{"formula": "amorphous HfO2 with 6.7×10¹⁴ OH/cm²", "case": "reaction O-H* + Hf(NMe2)4 → O-Hf(NMe2)3* + HNMe2 (Hf(NMe2)4 = tetrakis(dimethylamido)hafnium) at a full inhibitor layer of dichlorodimethylsilane (bound by SiMe2Cl2 + H* → SiC2H6Cl* + HCl; 3.3 per nm²), less one molecule per cell,, 1.19 nm² supercell, gas pressure 10 Pa", "xc": "transition-state theory on ωB97M-V//r2SCAN+rVV10", "remark": "not checked against measurements; one patch of a glass that a learned potential made; the top may be a constrained point on the way into the layer; with estimated vibrations", "lg(k/s⁻¹) for the reaction starting from the adsorbed state, 250 °C": 5.8, "log10 of the reverse rate constant in s⁻¹ at 250 °C": 5.6, "log10 of the probability of reaction per gas-surface collision at 250 °C": -5.9}
{"formula": "amorphous SiO2 with 4.1 OH per nm²", "case": "reaction O-[C3H9Si]* + Cu(hfac)2 → O-Cu(hfac)* + [C3H9Si]hfac (Cu(hfac)2 = bis(hexafluoroacetylacetonato)copper) at a full inhibitor layer of (dimethylamino)trimethylsilane (bound by SiMe3(NMe2) + H* → SiC3H9* + C2H7N; 2.8 per nm²), less one molecule per cell,, 1.45 nm² cell, gas at 10 Pa", "xc": "transition-state theory on ωB97M-V//r2SCAN+rVV10", "remark": "not checked against measurements; from a constrained structure, not a true saddle; one patch of a glass that a learned potential made; the slab has a lower form; with estimated vibrations", "lg(k/s⁻¹) for the reaction starting from the adsorbed state, 250 °C": -6.2}